{"formula": "TiWN", "sg": "Cm", "case": "biaxially strained by -1.5% in the (001) plane", "xc": "r2SCAN", "density of states within about 0.2 eV of the Fermi energy [states/eV per atom]": 0.329, "E_strained − E_unstrained [meV per atom]": 8.428, "⟨σ_∥⟩ (tension positive) [GPa]": -7.520}
{"formula": "HfTiW₂Si₄", "sg": "Pmm2", "xc": "SevenNet-0 (machine-learned potential)", "VRH shear modulus G [GPa]": 47.54, "Young's modulus E in the Hill approximation [GPa]": 131.9, "ν_VRH": 0.388, "longitudinal wave velocity of the polycrystalline aggregate [km/s]": 5.249, "transverse acoustic velocity v_T in polycrystalline form [km/s]": 2.249, "Debye temperature from elastic constants [K]": 302.8}
{"formula": "Ge₃S₂Se", "sg": "P3̄m1", "xc": "r2SCAN", "D_calc [g/cc]": 4.883, "mean NN distance [Å]": 2.723, "lattice parameter a [Å]": 3.869, "c-axis lattice parameter [Å]": 9.471, "average Ge-site bond length (6 nearest neighbors) [Å]": 2.736}
{"formula": "Zn3Se2Te", "sg": "P-3m1", "xc": "r2SCAN", "V/N [A^3/atom]": 20.3}
{"formula": "CuAu-type GaInAs₂", "case": "biaxially strained by +1% in the (001) plane", "experimental value": "Ga0.5In0.5As (alloy): band gap = 0.8 eV (polycrystal, 100 K, direct, n = 5e16 to 2.5e18 cm-3, photoconductivity)", "xc": "r²SCAN0", "calculated E_g [eV]": 1.54}
{"formula": "Mn₂PCl", "sg": "R3̄m", "case": "P = 3 GPa", "xc": "PBE+U", "largest local spin magnetic moment μ_spin [μB]": 4.292}
{"formula": "InGaAl₂O₆", "sg": "R3", "case": "biaxially strained by +0.8% in the (0001) plane", "xc": "PBE", "effective mass of electrons [m_e]": 0.27}
{"formula": "cubic perovskite CsHgCl₃", "case": "uniaxial [110] strain of -1.5%", "xc": "PBE", "lowest optical phonon frequency at Γ (imaginary shown as negative) [1/cm]": 34.17}
{"formula": "LiVP₃O₁₀H", "sg": "C2", "xc": "r2SCAN", "magnetic moment per atom [μB/atom]": 0.12}
{"formula": "SnGeSi₂O₈", "sg": "Imm2", "case": "uniaxial [010] strain of +1.5%", "xc": "optB88-vdW", "V/N [A^3/atom]": 9.7}
{"formula": "Ga₂PAs", "sg": "Cm", "case": "uniaxial [001] strain of -1.6%", "xc": "GFN1-xTB (tight binding)", "E_strained − E_unstrained [meV per atom]": 1.388, "stress along the uniaxial loading direction (positive for tension) [GPa]": -1.209}
{"formula": "In2GaAlO6", "sg": "P-6m2", "case": "-1.5% biaxial strain in the (0001) plane", "xc": "PBE", "remark": "without LO-TO splitting", "highest phonon wavenumber at q = 0 (without LO–TO splitting) [1/cm]": 686}
{"formula": "TiMoCo", "sg": "Ima2", "case": "ε_biax = +2.4% in the (100) plane, all other strains zero", "xc": "RPBE", "density of states within about 0.2 eV of the Fermi energy [states/eV per atom]": 1.111}
{"formula": "ScGaO₃", "sg": "R32", "case": "P = 16 GPa", "xc": "PBE", "remark": "doubtful", "directionally averaged hole effective mass (harmonic mean) [m_e]": 2.485}
{"formula": "TiW₂MoS₈", "sg": "P3m1", "case": "uniaxial [112̄0] strain of -3%", "xc": "GFN1-xTB (tight binding)", "remark": "doubtful: the gap is so narrow that the bands may be crossed or inverted", "calculated E_g^dir [eV]": 0.422}
{"formula": "CdMnBi2", "sg": "P4/nmm", "xc": "MACE-MPA-0 (machine-learned potential)", "remark": "without LO-TO splitting", "highest phonon wavenumber at q = 0 (without LO–TO splitting) [1/cm]": 137}